First-principles data

Sr₃CoN₃ (P6₃/m, hexagonal) was studied in r2SCAN, where its elastic constant (C11) equals 102 GPa, its elastic constant (C12) equals 26.7 GPa, its elastic constant (C13) equals 42.6 GPa, its elastic constant (C33) equals 148 GPa and its elastic constant (C44) equals 33.9 GPa.
ordered Hf₀.₇₅Zr₂.₂₅O (R32, rhombohedral) was studied in r2SCAN, where its elastic constant (C11) equals 226 GPa, its elastic constant (C12) equals 114 GPa, its elastic constant (C13) equals 93.0 GPa, its elastic constant (C33) equals 254 GPa, its elastic constant (C44) equals 85.8 GPa and its elastic constant (C14) equals -11.5 GPa.